Task: estimate the r2SCAN result for ScKTe<sub>2</sub>O<sub>8</sub> (space group C2/c).
Answer: magnitude of C<sub>Q</sub>(Sc) 9.92 MHz, max. NQR freq. (Sc) 2.12 MHz, main component V<sub>zz</sub> of the EFG tensor at Te -12.0 ×10²¹ V/m² and quadrupole asymmetry parameter for tellurium 0.99

Task: estimate the r2SCAN result for Al<sub>2</sub>CuY<sub>6</sub> (space group P4<sub>2</sub>/mnm).
Answer: magnitude of C<sub>Q</sub>(Al) 2.17 MHz and max. NQR freq. (Al) 0.649 MHz

Q: What does r2SCAN give for AgCaSr<sub>2</sub> (space group Cmcm)?
A: The magnitude of C<sub>Q</sub>(Ca) is 1.33 MHz, the max. NQR freq. (Ca) is 0.280 MHz, the main component V<sub>zz</sub> of the EFG tensor at Ag is -3.40 ×10²¹ V/m² and the quadrupole asymmetry parameter for silver is 0.89.

Q: What does r2SCAN+U give for BiCoRhO6 (space group P312)?
A: The magnitude of C<sub>Q</sub>(Co) is 1.25 MHz, the max. NQR freq. (Co) is 0.268 MHz, the main component V<sub>zz</sub> of the EFG tensor at Rh is -0.40 ×10²¹ V/m², the quadrupole asymmetry parameter for rhodium is 0.00, the main component V<sub>zz</sub> of the EFG tensor at O is -9.03 ×10²¹ V/m² and the quadrupole asymmetry parameter for oxygen is 0.63.

Task: estimate the r2SCAN result for Mn<sub>3</sub>VZr<sub>2</sub> (space group P6<sub>3</sub>/mmc).
Answer: magnitude of C<sub>Q</sub>(V) 0.276 MHz, max. NQR freq. (V) 0.059 MHz, main component V<sub>zz</sub> of the EFG tensor at Mn 3.23 ×10²¹ V/m², quadrupole asymmetry parameter for manganese 0.77, magnitude of C<sub>Q</sub>(Mn) 25.8 MHz and max. NQR freq. (Mn) 7.08 MHz

Q: What does r2SCAN give for BiInPd<sub>5</sub> (space group P4/mmm)?
A: The magnitude of C<sub>Q</sub>(Bi) is 237 MHz and the max. NQR freq. (Bi) is 39.5 MHz.

Q: What does r2SCAN+rVV10 give for KNiPaTe3 (space group P21/m)?
A: The magnitude of C<sub>Q</sub>(Ni) is 17.5 MHz and the max. NQR freq. (Ni) is 9.31 MHz.

Task: estimate the r2SCAN result for In<sub>3</sub>Pd<sub>4</sub>Mn (space group P4/mmm).
Answer: magnitude of C<sub>Q</sub>(Pd) 10.8 MHz and max. NQR freq. (Pd) 3.00 MHz